{"formula": "InSn4Bi", "sg": "No. 12", "xc": "r2SCAN", "electrons per atom (filled shells, In 5s)": 1.4, "band centre from the Fermi level (filled shells, In 5s) [eV]": -4.59, "electrons per atom (filled shells, In 5p)": 1.7, "band centre from the Fermi level (filled shells, In 5p) [eV]": -4.49, "electrons per atom (filled shells, Sn 5s)": 1.7, "band centre from the Fermi level (filled shells, Sn 5s) [eV]": -6.50}
{"formula": "C16H18N4O4", "sg": "P-1", "xc": "r2SCAN+rVV10", "electrons per atom (filled shells, N 2p)": 3.3, "band centre from the valence band top (filled shells, N 2p) [eV]": -4.06}